Simulation summary

With PBEsol, we obtain for Ru2Ni3Al3Si2 [Amm2, #38] a volume of 12 A^3/atom. With EAM (force field), we obtain for CoNi4 [I4/m, #87] a volume of 12 A^3/atom.